{"compound": "cubic boron nitride", "system": "nitrogen self-interstitial (N_{i}), charge +1, spin 1, about D2d symmetry, nucleus: B with 4 N at 1.55 to 1.59 Å, 2.87 Å from the atom with the most spin, mean of 8 alike", "method": "r2SCAN on HSE06 geometries", "quadrupole coupling eQVzz/h of ¹¹B [MHz]": -0.29, "net spin on the atom (in its Voronoi cell) [electrons]": 0.000}
{"compound": "hexagonal Pt2Sn3", "space_group": "No. 194", "system": "r2SCAN-optimized geometry", "method": "HSE06 + Boltzmann transport with a constant mean free path", "remark": "not checked against measurements", "transverse orbital magnetoresistance Δρ/ρ (averaged over three axes, with field times mean free path at 100 T nm) [%]": 1.3, "transverse orbital magnetoresistance Δρ/ρ (averaged over three axes, with field times mean free path at 1000 T nm) [%]": 37, "longitudinal orbital magnetoresistance Δρ/ρ (averaged over three axes, with field times mean free path at 100 T nm) [%]": 0.62, "longitudinal orbital magnetoresistance Δρ/ρ (averaged over three axes, with field times mean free path at 1000 T nm) [%]": 9.6}
{"compound": "CH3N(CH2)CH2 adsorbed on the Ni (111) facet", "method": "rev-vdW-DF2", "remark": "this method missed its lab check", "formation energy (against CH4(g), NH3(g) and H2(g)) [eV]": 2.52}
{"compound": "V_O near the SiO2/4H-SiC(1-100) interface", "system": "3.2 Å from interface 2 in a-SiO2, coordinated by 2 Si", "method": "TASK", "remark": "one site in one model; one charge is only metastable; the same calculation in HSE06 missed its lab check", "transition level above valence band of 4H-SiC (+1/0) [eV]": -1.01}
{"compound": "low-density a-InGaZnO4 model with ρ = 5.53 g·cm⁻³", "system": "O atom (bonded to 2 In, 1 Ga and 1 Zn; 3.13 Å from the defect) at an O vacancy holding one H (charge +1; as H on metal; the missing O was bonded to 2 In and 1 Zn; nearest metals In at 1.9 Å, In at 2.0 Å, In at 3.2 Å, Zn at 3.4 Å and In at 3.4 Å)", "method": "r²SCAN", "remark": "such values missed their lab check; a learned potential made the glass; includes a lasting rearrangement of the glass", "quadrupole coupling C_Q of ¹⁷O [MHz]": -2.81, "field-gradient asymmetry η": 0.37}
{"compound": "monoclinic hafnium dioxide", "system": "boron interstitial (B_{i}), overall spin moment 0 μB when the defect charge is +3, 1 μB when it is +2, metastable arrangement when it is +2", "method": "HSE", "remark": "one charge is never the lowest (negative U)", "mass-weighted displacement ΔQ between the charge states (+3/+2) [amu^½ Å]": 2.95, "largest displacement of an atom between the charge states (+3/+2) [Å]": 0.15}
{"compound": "alpha-cristobalite SiO2 (101) surface carrying 4.9 × 10¹⁴ single silanols/cm²", "system": "band of the rock of CH3 bonded to Ga (3 modes per cell) at the reacting site after the step O-H* + GaMe3 → O-GaMe2* + CH4, 1.6 nm² surface cell", "method": "GGA-PBEsol", "remark": "such values missed their lab check in r2SCAN+rVV10; the product may have lower forms", "harmonic wavenumber (intensity-weighted mean) [cm-1]": 728}
{"compound": "tetragonal (P42/nmc) ZrO2 with Te on 12.5% of the cation sites", "system": "stress-free, one quasi-random Zr28Te4O64 cell", "method": "HSE", "remark": "not checked against measurements; the tetragonal cell is distorted, and is tetragonal only on average", "calculated band gap (counting any defect levels) [eV]": 4.48}
{"compound": "gas-phase electron-impact dissociative ionization CHFCl2 + e⁻ → Cl⁺ + CHFCl + 2e⁻", "method": "ωB97M-V//ωB97X-D3(BJ)", "thermochemical threshold energy at 0 K [eV]": 16.44}
{"compound": "p(2×2) asymmetric-dimer reconstruction of clean Si(100)", "system": "C atom (bonded to 2 H, O and C) of intact adsorbed EtOH, coverage 0.85 × 10¹⁴ cm⁻²", "method": "r2SCAN ΔSCF on r2SCAN+rVV10 geometries", "remark": "not checked against measurements", "initial-state part of the C 1s shift (relative to C bonded to 2 H, O and C in gaseous EtOH) [eV]": 2.19}
{"compound": "amorphous Si4O5N2", "system": "one H2O molecule, at one cell's bottleneck, in a ring of 6 Si, 1 N and 5 O atoms, centred 1.91 Å from the nearest atom of the undisturbed glass, closest contact H to O 1.88 Å", "method": "r2SCAN+rVV10", "remark": "a learned potential made the glass; for the intact gas, which may also react with the glass", "length of the hop over the barrier [Å]": 4.5, "largest net move of an atom of the glass in the hop over the barrier [Å]": 0.2, "barrier of that single hop from its shallower side (at coarser settings) [eV]": 1.11, "barrier of that single hop from its deeper side (at coarser settings) [eV]": 1.12}
{"compound": "amorphous In-Ga-Zn-O (In:Ga:Zn = 1:2:1)", "system": "O atom (neighbours Ga at 1.86 Å (which has 3 O), Ga at 2.01 Å (5 O), In at 2.14 Å (6 O), Zn at 2.21 Å (5 O); 3.04 Å from the defect) at an O vacancy (charge +1; the missing O was bonded to 1 In, 2 Ga and 1 Zn; nearest metals Ga at 1.8 Å, In at 2.4 Å, Ga at 2.4 Å, Zn at 2.4 Å and Ga at 3.5 Å)", "method": "HSE06 on r2SCAN geometries", "remark": "a learned potential made the glass; this form is never the stable one in HSE06", "net s spin on the atom (in its PAW sphere) [electrons]": 0.005, "net p spin on the atom (in its PAW sphere) [electrons]": 0.054}
{"compound": "gas-phase reaction Ru(C2H5)Cp(CO) + B(OH)(OSiH3)2 → RuH(OB(OSiH3)2)(C2H5)Cp(CO)", "system": "second reactant: a molecular model of boron's hydroxyl; surface modeled: silica", "method": "ωB97X-D3(BJ)", "activation entropy at 298 K and 1 bar (from separated reactants, singlet path) [J/(mol K)]": -191.4, "zero-point contribution to the activation enthalpy (from separated reactants, singlet path) [kJ/mol]": -4.8}
{"compound": "gaseous Ni(CO)(N2)", "system": "name: carbonyl(dinitrogen)nickel", "method": "B2GP-PLYP-D3(BJ)//ωB97X-D3(BJ)", "remark": "not checked against measurements; the double hybrid and the other functionals disagree; spin-contaminated", "vertical electron affinity [eV]": -1.84, "adiabatic electron affinity [eV]": -1.54, "anion vertical detachment energy [eV]": -1.50}
{"compound": "hexagonal tantalum mononitride", "space_group": "No. 187", "system": "diffusion of interstitial molybdenum", "method": "r²SCAN", "Bader charge of Mo (in the lowest state) [e]": 0.45, "magnetic moment of Mo (in the lowest state) [μB]": 0.0, "relaxation volume (in the lowest state) [Å³]": 29.0, "shortest Mo-N distance (in the lowest state) [Å]": 2.00, "shortest Mo-Ta distance (in the lowest state) [Å]": 2.23}
{"compound": "acetic acid adsorbed on amorphous Si3N4 with 4.3 NH2 and 4.3 NH per nm²", "system": "undissociated, 0.86 molecules/nm²", "method": "r2SCAN+rVV10", "remark": "not checked against measurements; one small patch, and a learned potential made the glass; the surface is metastable, as it has a lower form", "adsorption energy (negative if bound) [eV]": -1.02}
{"compound": "amorphous In-Ga oxide (In:Ga = 3:1)", "system": "O atom (bonded to 4 In; 3.91 Å from the defect) at interstitial H (charge -1; as a hydroxyl; nearest metals Ga at 2.5 Å, Ga at 2.5 Å, In at 2.5 Å, In at 2.6 Å and In at 2.7 Å)", "method": "r²SCAN", "remark": "such values missed their lab check; a learned potential made the glass; metals trap two of the electrons, and in HSE06 such forms are almost never as stable as charge +1", "quadrupole coupling C_Q of ¹⁷O [MHz]": -1.76, "field-gradient asymmetry η": 0.82}
{"compound": "gaseous GaMe2Br", "system": "name: bromodimethylgallium", "method": "CCSD(T)//ωB97X-D3(BJ)", "vertical ionization energy [eV]": 9.86}
{"compound": "clean Mo(110)", "system": "C atom (bonded to O and W, and to 3 Mo of the surface; C-O 1.26 Å, C-W 2.23 Å, C-surface Mo 2.08 to 2.60 Å) of intact adsorbed W(CO)6, coverage 0.89 × 10¹⁴ cm⁻²", "method": "r2SCAN ΔSCF on r2SCAN+rVV10 geometries", "remark": "its lab check passed, but had no case like this; partly dissociated, with a bond stretched by over 18%", "core-level C 1s binding energy (from the Fermi level, calibrated to one measured line) [eV]": 284.90}
{"compound": "amorphous In-Ga-Zn-O (In:Ga:Zn = 1:3:2)", "system": "In atom (bonded to 6 O at 2.09 to 2.26 Å), quenched structure 4, no defects", "method": "LAK on r2SCAN geometries", "remark": "such values missed their lab check, which had only other elements; a learned potential made the glass", "quadrupole coupling C_Q of ¹¹⁵In [MHz]": -139}
{"compound": "plasma-free ALD of Rh metal on Rh(211) with [RhCl(PF3)2]2 and N2H4", "system": "doses: 10 Pa for 2 s then 100 Pa for 10 s, with 5 s purges", "method": "a mean-field microkinetic model on optB88-vdW//rev-vdW-DF2 (worse than guessing on published processes)", "remark": "this model missed its lab check; every site acts as a step edge in the model; unlimited, CVD-like growth from an endless supply of gas", "net Rh growth per cycle (400 °C) [atoms/nm²]": 29}
{"compound": "reaction Ti(N(CH3)2)2(NH3)(Cp)* → Ti(N(CH3)2)2(Cp)* + NH3* on N/Ti-terminated TiN(100)", "method": "harmonic transition-state theory on optB88-vdW//rev-vdW-DF2", "remark": "the same calculation in rev-vdW-DF2 missed its lab check on barriers", "log10 of the forward rate constant in s⁻¹ (200 °C)": 10.0, "log10 of the forward rate constant in s⁻¹ (300 °C)": 10.2, "log10 of the forward rate constant in s⁻¹ (400 °C)": 10.4, "log10 of the backward rate constant in s⁻¹ (300 °C, per site at unit coverages)": 0.9}
{"compound": "α-germanium", "system": "vanadium at a substitutional site, defect charge -1, spin moment 2 μB, concentration 1·10²⁰ cm⁻³, neglecting scattering by free electrons and holes", "method": "HSE06 (partly with r2SCAN force constants) + T-matrix and Boltzmann transport", "remark": "the same calculation in r2SCAN missed its lab check on dopants that give free carriers; leaves out scattering by the defect's spin or reorientation; from a small supercell, whose images affect the defect strongly", "lattice thermal conductivity at 200 K [W/(m K)]": 56.0, "lattice thermal conductivity at 400 K [W/(m K)]": 31.7, "lattice thermal conductivity at 600 K [W/(m K)]": 22.3}
{"compound": "reaction Rh(C2H4)2Cp(g) + 2 Al(C2H5)3(g) → RhAl(s) + Al(C2H5)2Cp(g) + 5 C2H4(g) + C2H6(g) + H2(g)", "method": "r2SCAN+rVV10//rev-vdW-DF2", "remark": "this method missed its lab check, putting depositions too far uphill", "electronic reaction energy [eV]": -0.04, "reaction free energy with each gas at 1 bar (200 °C) [eV]": -3.61, "reaction free energy with each gas at 1 bar (300 °C) [eV]": -4.27, "reaction free energy with each gas at 1 bar (400 °C) [eV]": -4.91}
{"compound": "gaseous WOCl4(SMe2)", "system": "name: tetrachloro(dimethyl sulfide)oxotungsten", "method": "PBE0-D3(BJ)//ωB97X-D3(BJ)", "remark": "not checked against measurements; DFT may falsely share the charge between the ion's pieces", "adiabatic ionization energy (the cation is in loosely held pieces) [eV]": 8.62}
{"compound": "amorphous In-Zn mixed oxide with a molar In-to-Zn ratio of 1:1", "system": "O atom (bonded to 3 In; to 3 In and 1 Zn without the defect; 2.27 Å from the defect) at interstitial H (charge -1; as a hydroxyl; nearest metals In at 2.7 Å, In at 2.7 Å, In at 2.9 Å, In at 3.1 Å and Zn at 3.1 Å)", "method": "r²SCAN", "remark": "not checked against measurements; a learned potential made the glass; it may ionize in a larger cell; metals trap two of the electrons, and in HSE06 such forms are almost never as stable as charge +1; includes a lasting rearrangement of the glass; without the cell's charged background, about 0.2 eV higher per unit of positive charge; with the core hole its sign may differ", "initial-state O 1s binding-energy shift (relative to its element's mean in the defect-free film) [eV]": -0.24, "initial-state O 1s binding-energy shift (relative to the same atom without the defect) [eV]": -0.65}
{"compound": "amorphous In-Ga mixed oxide with a molar In-to-Ga ratio of 1:5", "system": "Ga atom (neighbours O at 1.81, 1.86, 1.86 and 1.90 Å; H at 2.18 Å; nearest metal Ga at 2.93 Å; 2.18 Å from the defect) at interstitial H (charge 0; as H on metal; nearest metals Ga at 2.2 Å, In at 2.8 Å, Ga at 2.8 Å, Ga at 3.0 Å and Ga at 3.1 Å)", "method": "r²SCAN", "remark": "a learned potential made the glass; the structure isn't a minimum in HSE06; this method's Ga and In couplings were 30 to 70% too small in two measured radicals; the isotropic part lacks core polarization; this form is never the stable one in HSE06", "isotropic ⁶⁹Ga hyperfine coupling [MHz]": -141, "principal ⁶⁹Ga hyperfine value (smallest in size) [MHz]": -132, "principal ⁶⁹Ga hyperfine value (middle in size) [MHz]": -144, "principal ⁶⁹Ga hyperfine value (largest in size) [MHz]": -149}
{"compound": "clean Ru(0001)", "system": "reaction RuO4 → RuO3* + O* at a full inhibitor layer of CF3COOH (bound by CF3COOH → C2O2F3* + ½ H2; 6.3 per nm²), less one molecule per cell,, surface cell area 1.57 nm²", "method": "r2SCAN+rVV10", "remark": "the inhibitors move aside, over an unknown barrier", "reacting Ru-O distance at the transition state (shorter of two) [Å]": 2.06, "reacting Ru-O distance at the transition state (longer of two) [Å]": 2.16}
{"compound": "the reaction Ir(Me-amd)* → Ir* + Me-amd* on Ir(111)", "system": "Me-amd: N,N'-dimethylacetamidinate", "method": "optB88-vdW//rev-vdW-DF2", "remark": "the same calculation in rev-vdW-DF2 missed its lab check", "activation barrier from the adsorbed reactant [eV]": 0.55}
{"compound": "alpha-gallium(III) nitride", "system": "substitutional antimony impurity at the gallium site (SbGa), charge +1, spin 1/2, about C3v symmetry, nucleus: N with 3 Ga at 1.96 Å and 1 Sb at 2.12 Å, with the most spin", "method": "HSE", "net p spin on the atom (in its PAW sphere) [electrons]": 0.137}
{"compound": "CO adsorbed on tetragonal MoSi2(110) with mixed Mo/Si termination", "method": "detailed balance with unit sticking on optB88-vdW//rev-vdW-DF2", "remark": "the same calculation in rev-vdW-DF2 missed its lab check on binding energies", "log10 of the desorption rate constant in s⁻¹ (200 °C)": -4.9, "log10 of the desorption rate constant in s⁻¹ (300 °C)": -1.3, "log10 of the desorption rate constant in s⁻¹ (400 °C)": 1.1}
{"compound": "non-crystalline HfSiO4", "system": "reaction Hf-O + H2 → Hf-H + H-O of one molecule with one Hf-O bond, one typical site with d(Hf–O) = 2.24 Å, CN(attacked Hf) = 6 O, CN(leaving O) = 1 Si + 2 Hf, angles at O = 104° and 127° to this bond", "method": "rev-vdW-DF2 on r2SCAN+rVV10 geometries", "remark": "barely checked against measurements; a learned potential made the glass; probably about 0.2 eV too low, to judge by coupled cluster on molecules; the search is unsure in glasses with a metal; the attacked bond doesn't fully break", "transition-state energy (relative to the free gas and the empty glass) [eV]": 2.12, "activation barrier (from the molecule's lowest state beside the bond) [eV]": 2.16}